First-principles data

Hᵢ-Zr_La in A-lanthana (charge +1, spin 1/2, about C1 symmetry, nucleus: La with 7 O at 2.34 to 2.84 Å, 4.78 Å from the atom with the most spin) was studied in HSE06 (remark: hardly checked against measurements for such a metal; this charge is never the stable one; the isotropic part lacks core polarization), where its ¹³⁹La isotropic hyperfine coupling constant equals 42.5 MHz and its anisotropic ¹³⁹La hyperfine coupling constant b (A∥ = a + 2b) equals -0.76 MHz.